cubic Ni₂SiO₄ [#227], Pt at the Ni position, sublattice concentration 1/8 / r²SCAN / substitution energy: 4.4 eV
monoclinic Y₆CuSe₃S₂ [#12], (010) face, 17.8 Å thick / PBEsol / work function: 2.8 eV
monoclinic Sn₃S₅Se [#8] / HSE06+D3 / mean distance from Sn to its 6 nearest neighbours: 2.581 Å
rhombohedral ScZrP₂ [#166], neutral Sc vacancy, 52 atoms per supercell / mBEEF / density of states within about 0.4 eV of the Fermi level: 0.307 states/eV per atom
monoclinic Hf₃VSe₆Te₂ [#6] / r²SCAN (remark: doubtful: it includes the strain energy of another functional's geometry) / energy of formation: -1.2 eV per atom
hexagonal TaMoC₂ [#174], neutral Ta vacancy (site 2 of 3), relative to the pure elements, supercell of 36 atoms / HSE06 (remark: doubtful: it includes the strain energy of another functional's geometry) / defect formation energy: 8.2 eV
tetragonal RuNi₂Cu₂Al₅ [#123] / HSE06 / density of states within about 0.2 eV of the Fermi level: 0.228 states/eV per atom
monoclinic Fe₂Hf₃Si₄ [#12], neutral Fe vacancy, relative to the pure elements, supercell of 36 atoms / MACE-MPA-0 (machine-learned potential) / defect formation energy: 1.4 eV